Calculated properties

compound, symmetry, theory, result
KInH4, I41/a, HSE06, calculated direct band gap 5.54 eV
TiNbS6, Pm, r2SCAN, mean atomic volume 19.5 Å³ per atom
CsKCd3O4, "Cm, No. 8", r2SCAN, volumetric mass density 5.58 g/cc; formation energy ΔE_cp relative to the most competing phases 32 meV/atom; cohesive energy (E_coh) 3.03 eV per atom
Na3Cu4S4, P2/m, PBEsol, volumetric mass density 3.93 g/cc; density of states at the Fermi energy 0.33 per eV per atom
SnNbS2, P63/mmc, r²SCAN+rVV10, width of the transparency window above the lowest plasmon 0.00 eV; width of the hyperbolic energy window 0.68 eV; chroma in the L*a*b* color space 8; lightness L* 68; CIELAB red–green component 7; CIELAB b* -4
LiCaYN2, P3m1, "r²SCAN, of the electrons alone, at long wavelengths", optical birefringence 0.020; refr. index 2.513
ordered GaI0.5Br2Cl1.5, "P2, No. 3", r2SCAN, main component V_zz of the iodine EFG tensor 200.86 10²¹ V/m²; η_Q(I) 0.01; ¹²⁷I NQR frequency ν_2 (±3/2 ↔ ±5/2) 1002.4 MHz
CsVMoO6, "Ima2, No. 46", "r²SCAN, of the electrons alone, at long wavelengths", refr. index 2.252; optical birefringence 0.326